ZrPd5Ge (P4/mmm, no. 123); r2SCAN; interband ε2 (0.5 eV): 9.0; interband ε2 (0.75 eV): 16; interband ε2 (1 eV): 21; interband ε2 (1.25 eV): 31; interband ε2 (1.5 eV): 35; interband ε2 (2 eV): 34